formula & case & method & remark & result \\
\hline
N adlayer on the Al-terminated Al$_3$Ti(110) surface & 1.4 nm² surface supercell & optB88-vdW//rev-vdW-DF2 & not checked against measurements & average formation energy per adsorbed species at 0.7 per square nanometre, relative to N$_2$ in the gas phase -1.47 eV \\
Cl adatom overlayer on Hf/N-terminated HfN(100) & 1.03 nm² surface supercell & optB88-vdW//rev-vdW-DF2 & not checked against measurements; the surface itself rearranges; at best metastable in rev-vdW-DF2; a forced packing, past saturation; the program warned about an electronic state & average formation energy per adsorbed species at 12.7 per square nanometre, relative to Cl$_2$ in the gas phase -2.12 eV \\
O adatom overlayer on Ru(0001) & 1.02 nm² surface supercell & optB88-vdW//rev-vdW-DF2 & - & average formation energy per adsorbed species at 1.0 per square nanometre, relative to O$_2$ in the gas phase -3.07 eV; average formation energy per adsorbed species at 3.9 per square nanometre, relative to O$_2$ in the gas phase -3.04 eV; average formation energy per adsorbed species at 5.9 per square nanometre, relative to O$_2$ in the gas phase -2.87 eV; average formation energy per adsorbed species at 7.9 per square nanometre, relative to O$_2$ in the gas phase -2.75 eV; average formation energy per adsorbed species at 9.8 per square nanometre, relative to O$_2$ in the gas phase -2.62 eV; average formation energy per adsorbed species at 11.8 per square nanometre, relative to O$_2$ in the gas phase -2.52 eV \\
F-adatom-covered TiSi(210) (Si-terminated, axes b < c < a) & 0.97 nm² surface supercell & r2SCAN+rVV10//rev-vdW-DF2 & not checked against measurements & average formation energy per adsorbed species at 1.0 per square nanometre, relative to F$_2$ in the gas phase -4.32 eV; average formation energy per adsorbed species at 4.1 per square nanometre, relative to F$_2$ in the gas phase -4.23 eV \\
an adlayer of atomic C on Sc/Si-terminated ScSi(010) (axes c < a < b) & 1.16 nm² cell & rev-vdW-DF2 & not checked against measurements; the surface itself rearranges & ΔE$_f$ per adsorbate at 12.0 nm^-2 vs. CH$_4$(g) and H$_2$(g), mean 2.06 eV \\
adlayer of iPr-amd on Co/Si-terminated CoSi2(110) & 1.62 nm² cell, iPr-amd: N,N'-diisopropylacetamidinate & optB88-vdW//rev-vdW-DF2 & not checked against measurements; a forced packing, past saturation & mean formation energy per adsorbate at 2.5 per nm², referenced to CH$_4$(g), NH$_3$(g) and H$_2$(g) 6.13 eV \\
CH$_3$O-covered Si-terminated IrSi(011) (cell axes b < a < c) & 1.57 nm² surface supercell & optB88-vdW//rev-vdW-DF2 & not checked against measurements; the surface itself rearranges; at best metastable in rev-vdW-DF2; may be far too high, as forms that rebuild the surface were set aside & mean formation energy per adsorbate at 10.8 per nm², referenced to CH$_4$(g), H$_2$O(g) and H$_2$(g) 0.51 eV \\
adsorbate layer of SiH$_3$ on Mo$_3$Si(110) with Si termination & 1.35 nm² surface supercell & rev-vdW-DF2 & not checked against measurements; at best metastable in rev-vdW-DF2 & ΔE$_f$ per adsorbate at 8.9 nm^-2 vs. SiH$_4$(g) and H$_2$(g), mean -0.25 eV \\
H adatom overlayer on Co/Si-terminated CoSi(100) & 1.17 nm² surface supercell & RPBE//rev-vdW-DF2 & not checked against measurements & average formation energy per adsorbed species at 0.9 per square nanometre, relative to H$_2$ in the gas phase -0.12 eV; average formation energy per adsorbed species at 7.7 per square nanometre, relative to H$_2$ in the gas phase -0.14 eV; average formation energy per adsorbed species at 10.2 per square nanometre, relative to H$_2$ in the gas phase -0.14 eV; average formation energy per adsorbed species at 12.8 per square nanometre, relative to H$_2$ in the gas phase -0.09 eV; average formation energy per adsorbed species at 15.4 per square nanometre, relative to H$_2$ in the gas phase -0.04 eV; average formation energy per adsorbed species at 17.9 per square nanometre, relative to H$_2$ in the gas phase -0.02 eV \\
SiCl-covered Ni/Si-terminated NiSi(111) & 1.16 nm² surface supercell & rev-vdW-DF2 & not checked against measurements; at best metastable in rev-vdW-DF2 & mean formation energy per adsorbate at 10.4 per nm², referenced to SiH$_4$(g), HCl(g) and H$_2$(g) -0.93 eV \\
an adlayer of atomic C on W(110) & 1.14 nm² cell & RPBE//rev-vdW-DF2 & - & ΔE$_f$ per adsorbate at 0.9 nm^-2 vs. CH$_4$(g) and H$_2$(g), mean 1.11 eV; ΔE$_f$ per adsorbate at 3.5 nm^-2 vs. CH$_4$(g) and H$_2$(g), mean 1.07 eV \\
SiCl adsorbed on Ni(111) & 0.85 nm² surface supercell & r2SCAN+rVV10//rev-vdW-DF2 & not checked against measurements; at best metastable in rev-vdW-DF2; a forced packing, past saturation & mean formation energy per adsorbate at 13.0 per nm², referenced to SiH$_4$(g), HCl(g) and H$_2$(g) -1.00 eV \\
adlayer of atomic Si on Mo/Si-terminated tetragonal MoSi2(110) & 1.25 nm² surface supercell & RPBE//rev-vdW-DF2 & not checked against measurements & ΔE$_f$ per adsorbate at 0.8 nm^-2 vs. SiH$_4$(g) and H$_2$(g), mean -0.25 eV; ΔE$_f$ per adsorbate at 2.4 nm^-2 vs. SiH$_4$(g) and H$_2$(g), mean -0.27 eV; ΔE$_f$ per adsorbate at 11.2 nm^-2 vs. SiH$_4$(g) and H$_2$(g), mean -0.16 eV; ΔE$_f$ per adsorbate at 13.6 nm^-2 vs. SiH$_4$(g) and H$_2$(g), mean -0.15 eV \\
adsorbate layer of N(CH$_3$)$_2$ on NbSi$_2$(10-12) with Si termination & 1.53 nm² surface supercell & optB88-vdW//rev-vdW-DF2 & not checked against measurements; the surface itself rearranges; a forced packing, past saturation; may be far too high, as forms that rebuild the surface were set aside & mean formation energy per adsorbate at 7.8 per nm², referenced to CH$_4$(g), NH$_3$(g) and H$_2$(g) 2.63 eV \\
HCOO adsorbed on Mo(321) & 1.11 nm² surface supercell & optB88-vdW//rev-vdW-DF2 & at best metastable in rev-vdW-DF2; a forced packing, past saturation & mean formation energy per adsorbate at 13.5 per nm², referenced to H$_2$O(g), CH$_4$(g) and H$_2$(g) 1.10 eV \\
CN-covered Al-terminated θ-CuAl$_2$(001) & 1.46 nm² surface supercell & r2SCAN+rVV10//rev-vdW-DF2 & not checked against measurements; the surface itself rearranges & mean formation energy per adsorbate at 4.1 per nm², referenced to CH$_4$(g), NH$_3$(g) and H$_2$(g) 2.49 eV; mean formation energy per adsorbate at 6.8 per nm², referenced to CH$_4$(g), NH$_3$(g) and H$_2$(g) 2.58 eV \\
NH on Ni-terminated delta-Ni$_2$Si(100), cell setting b < a < c & 1.05 nm² surface supercell & optB88-vdW//rev-vdW-DF2 & not checked against measurements; the surface itself rearranges; lies above a mixture of thinner and denser layers in rev-vdW-DF2 & ΔE$_f$ per adsorbate at 9.6 nm^-2 vs. NH$_3$(g) and H$_2$(g), mean 0.32 eV \\
layer of OH adsorbed on the nitrogen-terminated (10-11) face of epsilon-TaN & 1.12 nm² surface supercell & r2SCAN+rVV10//rev-vdW-DF2 & not checked against measurements & ΔE$_f$ per adsorbate at 0.9 nm^-2 vs. H$_2$O(g) and H$_2$(g), mean -2.33 eV; ΔE$_f$ per adsorbate at 3.6 nm^-2 vs. H$_2$O(g) and H$_2$(g), mean -2.33 eV; ΔE$_f$ per adsorbate at 5.4 nm^-2 vs. H$_2$O(g) and H$_2$(g), mean -2.11 eV; ΔE$_f$ per adsorbate at 7.1 nm^-2 vs. H$_2$O(g) and H$_2$(g), mean -2.01 eV; ΔE$_f$ per adsorbate at 8.9 nm^-2 vs. H$_2$O(g) and H$_2$(g), mean -1.92 eV; ΔE$_f$ per adsorbate at 10.7 nm^-2 vs. H$_2$O(g) and H$_2$(g), mean -1.75 eV \\
N adlayer on the Al-terminated NiAl(100) surface & 1.0 nm² surface supercell & RPBE//rev-vdW-DF2 & not checked against measurements; the surface itself rearranges & average formation energy per adsorbed species at 12.1 per square nanometre, relative to N$_2$ in the gas phase -0.96 eV; average formation energy per adsorbed species at 13.1 per square nanometre, relative to N$_2$ in the gas phase -0.81 eV \\
C adatom overlayer on Ir(111) & 1.03 nm² surface supercell & rev-vdW-DF2 & a forced packing, past saturation; lies above a mixture of thinner and denser layers in rev-vdW-DF2 & ΔE$_f$ per adsorbate at 13.6 nm^-2 vs. CH$_4$(g) and H$_2$(g), mean 2.91 eV \\
an adlayer of TiCp on Si/Ti-terminated C54-TiSi2(131) (axes a < b < c) & 1.11 nm² cell & RPBE//rev-vdW-DF2 & not checked against measurements & average formation energy per adsorbate at a coverage of 0.9 nm⁻², relative to bulk Ti and gas-phase CH$_4$ and H$_2$ 4.79 eV; average formation energy per adsorbate at a coverage of 1.8 nm⁻², relative to bulk Ti and gas-phase CH$_4$ and H$_2$ 4.86 eV; average formation energy per adsorbate at a coverage of 2.7 nm⁻², relative to bulk Ti and gas-phase CH$_4$ and H$_2$ 4.94 eV; average formation energy per adsorbate at a coverage of 3.6 nm⁻², relative to bulk Ti and gas-phase CH$_4$ and H$_2$ 5.29 eV; average formation energy per adsorbate at a coverage of 4.5 nm⁻², relative to bulk Ti and gas-phase CH$_4$ and H$_2$ 5.94 eV \\
CN adsorbed on Pt(111) & 1.29 nm² surface supercell & rev-vdW-DF2 & - & mean formation energy per adsorbate at 10.9 per nm², referenced to CH$_4$(g), NH$_3$(g) and H$_2$(g) 3.28 eV; mean formation energy per adsorbate at 14.8 per nm², referenced to CH$_4$(g), NH$_3$(g) and H$_2$(g) 3.70 eV \\
acetylacetonate adlayer on the Al/Co-terminated CoAl(110) slab & 1.6 nm² cell, acac: acetylacetonate & RPBE//rev-vdW-DF2 & not checked against measurements; the program warned about an electronic state & mean formation energy per adsorbate at 0.6 per nm², referenced to CH$_4$(g), H$_2$O(g) and H$_2$(g) 6.17 eV; mean formation energy per adsorbate at 1.9 per nm², referenced to CH$_4$(g), H$_2$O(g) and H$_2$(g) 6.26 eV \\
SiH adlayer on the Si-terminated RhSi(011) surface (MnP-type structure, axes b < a < c) & 1.58 nm² surface supercell & r2SCAN+rVV10//rev-vdW-DF2 & not checked against measurements & ΔE$_f$ per adsorbate at 0.6 nm^-2 vs. SiH$_4$(g) and H$_2$(g), mean -0.62 eV; ΔE$_f$ per adsorbate at 2.5 nm^-2 vs. SiH$_4$(g) and H$_2$(g), mean -0.78 eV; ΔE$_f$ per adsorbate at 5.1 nm^-2 vs. SiH$_4$(g) and H$_2$(g), mean -0.75 eV; ΔE$_f$ per adsorbate at 7.6 nm^-2 vs. SiH$_4$(g) and H$_2$(g), mean -0.71 eV; ΔE$_f$ per adsorbate at 10.1 nm^-2 vs. SiH$_4$(g) and H$_2$(g), mean -0.56 eV; ΔE$_f$ per adsorbate at 12.6 nm^-2 vs. SiH$_4$(g) and H$_2$(g), mean -0.39 eV \\
adsorbate layer of CH$_3$O on Al$_3$Ta(110) with Al termination & 1.4 nm² surface supercell & rev-vdW-DF2 & not checked against measurements & mean formation energy per adsorbate at 0.7 per nm², referenced to CH$_4$(g), H$_2$O(g) and H$_2$(g) -0.44 eV; mean formation energy per adsorbate at 2.9 per nm², referenced to CH$_4$(g), H$_2$O(g) and H$_2$(g) -0.50 eV; mean formation energy per adsorbate at 4.3 per nm², referenced to CH$_4$(g), H$_2$O(g) and H$_2$(g) -0.43 eV; mean formation energy per adsorbate at 5.7 per nm², referenced to CH$_4$(g), H$_2$O(g) and H$_2$(g) -0.38 eV; mean formation energy per adsorbate at 7.2 per nm², referenced to CH$_4$(g), H$_2$O(g) and H$_2$(g) -0.30 eV; mean formation energy per adsorbate at 8.6 per nm², referenced to CH$_4$(g), H$_2$O(g) and H$_2$(g) -0.22 eV \\
an adlayer of SiH on Si-terminated PtSi(011) (axes b < a < c) & 1.58 nm² cell & optB88-vdW//rev-vdW-DF2 & not checked against measurements & ΔE$_f$ per adsorbate at 12.0 nm^-2 vs. SiH$_4$(g) and H$_2$(g), mean -0.23 eV \\
an adlayer of (CH3)3CN on Si-terminated tetragonal WSi2(112) & 1.66 nm² cell & rev-vdW-DF2 & not checked against measurements & mean formation energy per adsorbate at 0.6 per nm², referenced to CH$_4$(g), NH$_3$(g) and H$_2$(g) 1.70 eV; mean formation energy per adsorbate at 1.2 per nm², referenced to CH$_4$(g), NH$_3$(g) and H$_2$(g) 1.71 eV; mean formation energy per adsorbate at 1.8 per nm², referenced to CH$_4$(g), NH$_3$(g) and H$_2$(g) 1.77 eV; mean formation energy per adsorbate at 2.4 per nm², referenced to CH$_4$(g), NH$_3$(g) and H$_2$(g) 1.80 eV; mean formation energy per adsorbate at 4.2 per nm², referenced to CH$_4$(g), NH$_3$(g) and H$_2$(g) 2.60 eV \\
adsorbate layer of CH$_3$O on TaSi$_2$(10-12) with Si termination & 1.53 nm² surface supercell & rev-vdW-DF2 & not checked against measurements; the surface itself rearranges; may be far too high, as forms that rebuild the surface were set aside & mean formation energy per adsorbate at 11.8 per nm², referenced to CH$_4$(g), H$_2$O(g) and H$_2$(g) 0.49 eV; mean formation energy per adsorbate at 13.1 per nm², referenced to CH$_4$(g), H$_2$O(g) and H$_2$(g) 0.71 eV; mean formation energy per adsorbate at 13.8 per nm², referenced to CH$_4$(g), H$_2$O(g) and H$_2$(g) 0.99 eV \\
Br adatom overlayer on Rh(111) & 1.01 nm² surface supercell & rev-vdW-DF2 & - & average formation energy per adsorbed species at 1.0 per square nanometre, relative to Br$_2$ in the gas phase -2.17 eV; average formation energy per adsorbed species at 3.0 per square nanometre, relative to Br$_2$ in the gas phase -2.15 eV; average formation energy per adsorbed species at 4.0 per square nanometre, relative to Br$_2$ in the gas phase -2.14 eV; average formation energy per adsorbed species at 5.0 per square nanometre, relative to Br$_2$ in the gas phase -2.07 eV; average formation energy per adsorbed species at 6.0 per square nanometre, relative to Br$_2$ in the gas phase -1.99 eV; average formation energy per adsorbed species at 7.0 per square nanometre, relative to Br$_2$ in the gas phase -1.91 eV \\
Cp-covered Al/Ir-terminated IrAl(110) & 1.79 nm² surface supercell & rev-vdW-DF2 & not checked against measurements; a forced packing, past saturation & ΔE$_f$ per adsorbate at 4.5 nm^-2 vs. CH$_4$(g) and H$_2$(g), mean 5.51 eV \\
adlayer of acac on Ru/Si-terminated CsCl-type RuSi(110) & 1.7 nm² cell, acac: acetylacetonate & rev-vdW-DF2 & not checked against measurements & mean formation energy per adsorbate at 0.6 per nm², referenced to CH$_4$(g), H$_2$O(g) and H$_2$(g) 4.50 eV; mean formation energy per adsorbate at 1.2 per nm², referenced to CH$_4$(g), H$_2$O(g) and H$_2$(g) 4.45 eV; mean formation energy per adsorbate at 1.8 per nm², referenced to CH$_4$(g), H$_2$O(g) and H$_2$(g) 4.47 eV; mean formation energy per adsorbate at 2.4 per nm², referenced to CH$_4$(g), H$_2$O(g) and H$_2$(g) 4.52 eV; mean formation energy per adsorbate at 2.9 per nm², referenced to CH$_4$(g), H$_2$O(g) and H$_2$(g) 4.61 eV; mean formation energy per adsorbate at 3.5 per nm², referenced to CH$_4$(g), H$_2$O(g) and H$_2$(g) 4.88 eV \\
CH$_3$O-covered N/Ti-terminated TiN(100) & 1.07 nm² surface supercell & RPBE//rev-vdW-DF2 & not checked against measurements; the surface itself rearranges; a forced packing, past saturation & mean formation energy per adsorbate at 12.1 per nm², referenced to CH$_4$(g), H$_2$O(g) and H$_2$(g) 1.77 eV \\